HISS predicts that a missing oxygen atom with 2 added hydrogen atoms near the interface of o-Hf0.5Zr0.5O2(100) on a-Al2O3 (0.7 Å into the a-Al2O3 from interface 1) (remark: one site in one model; a metastable level in HSE06; the passivant doesn't stay bonded at the defect; the same calculation in HSE06 missed its lab check) has a trap level E_t(+4/+3) referenced to E_V of orthorhombic Hf0.5Zr0.5O2 of 4.84 eV and a trap level E_t(+3/+2) referenced to E_V of orthorhombic Hf0.5Zr0.5O2 of 1.58 eV.